| compound | space group | system | functional | remark | result |
|---|---|---|---|---|---|
| ZrO₂(001) (monoclinic, clean surface) | - | ordered monolayer of the carboxylic acid C11H5F17O2 (R-COOH → RCOO* + H*, R = 1H,1H,2H,2H-perfluorodecyl, H* on a surface anion), surface density 3.73 molecules per nm², 1 in each cell | rev-vdW-DF2 | not checked against measurements; the surface may rebuild to a lower form; includes a rearrangement of the surface | reaction energy per molecule (from the uncoated surface and the gas, negative if favourable) -2.89 eV; reaction energy per area (from the uncoated surface and the gas, negative if favourable) -10.8 eV/nm² |
| amorphous In-Ga-Zn-O (In:Ga:Zn = 10:1:1) | - | In atom (bonded to 5 O; to 6 O without the defect; 2.66 Å from the defect) at an O vacancy (charge +2; the missing O was bonded to 4 In; nearest metals In at 2.1 Å, In at 2.4 Å, In at 2.4 Å, In at 2.7 Å and In at 3.6 Å) | DFT-r2SCAN | such values missed their lab check, which had only other elements; a learned potential made the glass | quadrupole coupling C_Q of ¹¹⁵In -307 MHz; field-gradient asymmetry η 0.63 |
| zinc-blende InP | - | Cd atom occupying an In lattice site adjacent to a C atom occupying a P lattice site, charge -1, spin 1/2, about C3v symmetry, nucleus: In with 4 P at 2.55 to 2.56 Å, 4.68 Å from the atom with the most spin, mean of 3 alike | PBEsol on HSE06 geometries | - | net spin on the atom (in its Voronoi cell) 0.000 electrons |
| cubic cobalt silicide CoSi₂ | Fm3̄m | Co vacancy adjacent to W at an interstitial site, in a hole beside the vacant site | r2SCAN + defect scattering theory | not checked against measurements | residual resistivity in the dilute limit 23.7 μΩ cm per at.% |
| cubic Y2O3 | Ia-3 | Ge on Y's site next to a vacancy of Y, charge -1, spin 1/2, on the Y site with 6 O at a mean 2.28 Å and the Y site with 6 O at a mean 2.28 Å, about C1 symmetry, nucleus: O with 4 Y at 2.20 to 2.33 Å, 2.89 Å from the atom with the most spin | DD-PBE0 on HSE06 geometries | this charge is never the stable one | isotropic ¹⁷O hyperfine coupling a -6.77 MHz; axial ¹⁷O hyperfine coupling b (A∥ = a + 2b) -4.59 MHz; quadrupole coupling eQVzz/h of ¹⁷O 0.71 MHz; net spin on the atom (in its Voronoi cell) 0.024 electrons |
| the aqueous cleavage of the Ge-O bond of Ge(OH)F2-OSiH3 (a cluster model of SiGe's oxide) by HF with H3O⁺ | - | 3 further explicit waters, etchant at 1 mol/L, its parts already together, associative path | PBE0-D3(BJ)/SMD//B3LYP-D4 | this method missed its lab check | Gibbs energy barrier at 25 °C (largest rise from the reactants or any minimum reached first) 38.7 kJ/mol; log10 of the Eyring rate per bond in s⁻¹ (25 °C, 1 mol/L of preassociated etchant) 6.0 |
| CuAu-type InGaAs₂ | - | Te atom occupying an As lattice site adjacent to a C atom occupying an As lattice site, In and Ga in alternate (001) planes (the real alloy is mostly random), charge 0, Cs symmetry, local vibrational mode: the 2nd highest of 3, mainly a stretch of Ga-C | RPBE at r2SCAN's lattice | - | harmonic wavenumber (64-site cell, one k-point) 545 cm-1 |
| a shorted capacitor of wurtzite Al0.67Sc0.33N (0001) between Ti-ended TiN(111) electrodes | - | 8 cation planes thick, ordered alloy with zigzag chains of the rarer cation, rock-salt TiN strained to fit the film, abrupt single-domain model, polarized from bottom to top, with one added H atom in the layer of cation plane 4 from the bottom, one per 55 Å², neutral cell | PBEsol on r2SCAN+rVV10 geometries | not checked against measurements; the electrode is strained by up to 5.6% | formation energy of the added H (relative to H2 at 0 K, uncorrected) 1.15 eV |
| reaction Ir(acac)3(g) + 18 HCOOH(g) → Ir(s) + 33 CO(g) + 39/2 H2(g) + 9 H2O(g) | - | acac: acetylacetonate | ωB97M(2) with measured sublimation enthalpies | the same calculation in ωB97M-V missed its lab check | reaction enthalpy at 298 K 22.52 eV |
| SiO₂(101)-supported Ni_2 (α-cristobalite phase, 2.4 –OSiMe3 and 2.4 –OH per nm² of surface) | - | best structure from the search, no reaction with the substrate | rev-vdW-DF2 | the same calculation in r2SCAN+rVV10 missed its lab check; an atom lies within the surface; rests on an intact structure that is metastable against reacting with the surface; the program warned about an electronic state | binding energy per atom against free atoms (positive if bound) 1.94 eV |
| o-HfO₂ | Pca2₁ | native O interstitial adjacent to a native O interstitial, charge +1, spin 1/2, about C1 symmetry, nucleus: O with 1 O at 1.32 Å and 3 Hf at 2.15 to 2.80 Å, part of the defect, 1.32 Å from the atom with the most spin | PBEsol on HSE06 geometries | this charge is never the stable one; the electron may be partly the host's own | isotropic ¹⁷O hyperfine coupling a -11.6 MHz; axial ¹⁷O hyperfine coupling b (A∥ = a + 2b) -42.4 MHz; quadrupole coupling eQVzz/h of ¹⁷O -14.5 MHz; net spin on the atom (in its Voronoi cell) 0.243 electrons |
| Ta in place of one N atom 2.4 Å below the N-terminated ε-TaN(10-11) surface | - | Ta relaxes off the site | RPBE on rescaled rev-vdW-DF2 geometries | the same calculation in rev-vdW-DF2 missed its lab check on pure metals; metastable, as a structure with a displaced host atom lies over 1 eV lower; reference state: metastable, as a structure with a displaced host atom lies over 1 eV lower | segregation energy (from the like site 4.8 Å deep, negative if this site is favored) -2.25 eV |
| amorphous In-Ga-Zn-O (In:Ga:Zn = 4:2:3) | - | O atom (neighbours Ga at 1.90 Å (which has 4 O), Zn at 2.06 Å (4 O), In at 2.10 Å (4 O), In at 2.29 Å (5 O); 2.2 Å from the defect) at an O vacancy (charge +2; the missing O was bonded to 2 In, 1 Ga and 1 Zn; nearest metals In at 2.1 Å, Zn at 2.3 Å, Ga at 2.5 Å, In at 2.7 Å and In at 3.4 Å), smeared by 1 eV, energy axis anchored to the peak position measured for ZnO | r2SCAN with a full core hole | not checked against measurements; a learned potential made the glass | peak cross-section of the O K-edge absorption (1st of 4 peaks) 0.92 Mb; peak cross-section of the O K-edge absorption (2nd of 4 peaks) 0.89 Mb; peak cross-section of the O K-edge absorption (3rd of 4 peaks) 0.69 Mb; peak cross-section of the O K-edge absorption (4th of 4 peaks) 0.47 Mb |
| monoclinic Ga₂O₃ | - | Ti atom occupying a Ga lattice site adjacent to a Si atom occupying a Ga lattice site, charge +1, spin 1/2, on the Ga site with 4 O at a mean 1.84 Å and the Ga site with 6 O at a mean 2.00 Å, about Cs symmetry, nucleus: Ti with 6 O at 1.96 to 2.14 Å, part of the defect and with the most spin | DFT-HSE06 | not checked against measurements | quadrupole coupling eQVzz/h of ⁴⁷Ti 46.5 MHz; field-gradient asymmetry η 0.26 |
| 4H-SiC | - | C antisite on the Si site adjacent to an Al atom occupying a Si lattice site, 4H polytype, charge 0, spin 1/2, on the quasi-cubic site of Si and the quasi-cubic site of Si, about C1 symmetry, nucleus: C with 1 C at 1.59 Å, 2 Si at 1.94 Å and 1 Al at 2.16 Å, with the most spin | DFT-HSE06 | - | principal ¹³C hyperfine value (smallest in size) 3.45 MHz; principal ¹³C hyperfine value (middle in size) 4.44 MHz; principal ¹³C hyperfine value (largest in size) 125 MHz; core-polarization part of the isotropic ¹³C hyperfine coupling -46.9 MHz |
| V_O near the a-La₂O₃/a-SiO₂ interface | - | 6.1 Å from interface 1 in a-La₂O₃, coordinated by 4 La | DFT-r2SCAN | one site in one model; the glass itself may hold the carrier; a lower electronic state wasn't relaxed; includes a wider rearrangement of the stack; not converged with the cell's size; the same calculation in HSE06 missed its lab check | transition level above valence band of amorphous La2O3 (+1/0) 3.21 eV |
| clean zb ZnS(110) slab | - | etch step SF4(g) → F (on 1 Zn) + SF3 (on 1 S and 1 Zn) (SF4 breaking its S-F bond), in-plane supercell area: 1.22 nm2 | rev-vdW-DF2//r2SCAN+rVV10 | not checked against measurements | adsorption energy before reaction (negative if bound) -0.56 eV; reaction energy (from the separated reactants to the product) -0.07 eV |
| step SiCl₃CH₃* → CH₃* + SiCl₃* on the tetragonal polymorph of MoSi₂, (110) facet, Mo/Si-terminated | - | - | RPBE//rev-vdW-DF2 | not checked against measurements | reaction energy (each species adsorbed separately) 0.52 eV |
| trigonal tantalum nitride Ta₂N | P3̄m1 | freestanding 0.47-nm-thick (011̄1)-oriented thin film, slab of 6 atomic layers cleaved to leave Ta 0.18 Å above the underlying N plane on each face | DFT-r2SCAN | - | density of states at the Fermi level 0.632 states/(eV atom) |
| tetragonal intermetallic NbAl₃ | I4/mmm | D0₂₂, uniaxial tension along [100], other stresses relaxed | DFT-r2SCAN | not checked against measurements; approximate; only a few wavevectors were tested | true stress at the first instability (by a soft phonon) 24.4 GPa; engineering tensile strain at the first instability 14.5 % |
| sapphire (Al₂O₃) | - | Cl atom occupying an O lattice site adjacent to a Cl atom occupying an O lattice site, most stable geometry for each charge state | DFT-HSE06 | not checked against measurements | transition level above valence band (+2/0) 7.10 eV; pressure coefficient of the transition level's height above the valence band (+2/0) 21 meV/GPa; pressure coefficient of the transition level's depth below the conduction band (+2/0) 30 meV/GPa |
| reaction HfBr* → Hf* + Br* on the Hf/N-terminated HfN(100) surface | - | - | rev-vdW-DF2 | - | Hf-Br distance in the transition state (breaking bond) 3.87 Å; magnitude of the transition state's imaginary frequency (rigid slab) 10 cm-1; net Bader charge on the adsorbate in the transition state -0.39 e; zero-point correction to the forward barrier -0.01 eV |
| elementary step SiH₃CH₃* → SiH₂CH₃* + H* on the Si-precovered (7.6 per nm²) Si-terminated IrSi(011) surface, axes b < a < c | - | periodic surface cell of 1.57 square nanometres | harmonic transition-state theory on rev-vdW-DF2 | this method missed its lab check on clean surfaces' barriers | log10 of the forward rate constant in s⁻¹ (200 °C) 9.5; log10 of the forward rate constant in s⁻¹ (300 °C) 9.8; log10 of the forward rate constant in s⁻¹ (400 °C) 10.0; log10 of the backward rate constant in s⁻¹ (300 °C, per site at unit coverages) 3.3; log10 of the reaction probability per collision from the gas (300 °C) -1.9 |
| a-GaZnO (Ga:Zn = 1:2) | - | Ga atom (bonded to 4 O at 1.84 to 1.92 Å), quenched, defect-free, sample ID 3 | r2SCAN with semicore states | such values missed their lab check; a learned potential made the glass | quadrupole coupling C_Q of ⁷¹Ga 14.4 MHz |
| hydrolysis of the Si-Si bond in SiH(SiH₃)₂-SiH₃ (a cluster model of silicon) in aqueous solution | - | microsolvated by 6 additional waters, in pure water, associative channel | LC-ωPBE-D3(BJ)/SMD//B3LYP-D4 | this method missed its lab check | Gibbs energy of the reactant complex relative to the separated reactants (25 °C) 16.3 kJ/mol; Gibbs energy of the intermediate relative to the separated reactants (adduct, 25 °C) 110.6 kJ/mol; Gibbs energy of the second transition state relative to the separated reactants (Si-Si breaks and H transfer, 25 °C) 149.5 kJ/mol; Gibbs energy of the product complex relative to the separated reactants (25 °C) -21.3 kJ/mol |
| the fourth transition state in the aqueous cleavage of the Si-N bond of Si(NH2)2(OH)-N(SiH3)2 (a cluster model of silicon nitride) by H2PO4⁻ | - | 3 further explicit waters, etchant at 1 mol/L, associative path; at this point: Si-N breaks | B3LYP-D4/C-PCM | - | Si-N distance (bond to the leaving group) 2.434 Å; magnitude of the imaginary frequency 135 cm-1 |
| wurtzite AlN | P63mc | B on Al's site next to Mg on Al's site, charge +1, spin 1, about Cs symmetry, nucleus: B with 3 N at 1.48 to 1.53 Å, part of the defect, 2.76 Å from the atom with the most spin | PBEsol on HSE06 geometries | - | isotropic ¹¹B hyperfine coupling a 0.64 MHz; axial ¹¹B hyperfine coupling b (A∥ = a + 2b) 0.26 MHz; quadrupole coupling eQVzz/h of ¹¹B 3.35 MHz; net spin on the atom (in its Voronoi cell) 0.003 electrons |
| amorphous Ga-Zn oxide (Ga:Zn = 1:1) | - | Ga atom (neighbours O at 1.84, 1.84 and 1.86 Å; H at 1.61 Å; nearest metal Zn at 2.85 Å; 1.52 Å from the defect) at an O vacancy holding one H (charge +1; as H on metal; the missing O was bonded to 2 Ga and 1 Zn; nearest metals Ga at 1.5 Å, Ga at 2.1 Å, Zn at 2.3 Å, Ga at 3.3 Å and Ga at 3.4 Å) | r2SCAN ΔSCF | not checked against measurements; a learned potential made the glass; without the cell's charged background, about 0.2 eV higher per unit of positive charge | core-level Ga 2p binding-energy shift (relative to its element's mean in the defect-free film) 0.11 eV |
| reaction Ti(N(CH3)2)2(Cp)* → Ti(N(CH3)2)(Cp)* + N(CH3)2* on Si/Ti-terminated C54-TiSi2(131) (axes a < b < c) | - | - | rev-vdW-DF2 | this method puts whole depositions too far uphill | reaction energy (each species adsorbed separately) -0.53 eV |
| the reaction SiH3Cl* → SiH2Cl* + H* on Ni/Si-terminated NiSi(111) precovered with 8.6 CO per nm² | - | 1.16 nm² cell | RPBE//rev-vdW-DF2 | the surface itself rearranges; the layer rearranges into a higher form than its reference, and a lower one may exist | reverse activation barrier from the separately adsorbed products 1.59 eV |
| rutile SnO2 | P42/mnm | Ta on Sn's site next to Zn on Sn's site, in its lowest form at each charge | HSEsol | not checked against measurements | relaxation volume (charge +1, Fermi level at the valence band top) 0.5 Å³; relaxation volume (charge +1, Fermi level at the conduction band bottom) 9.0 Å³ |
| a-In₂O₃ | - | O atom (bonded to 4 In at 2.10 to 2.32 Å), quenched, defect-free, sample ID 5 | r2SCAN with semicore states | such values missed their lab check; a learned potential made the glass | quadrupole coupling C_Q of ¹⁷O 2.78 MHz |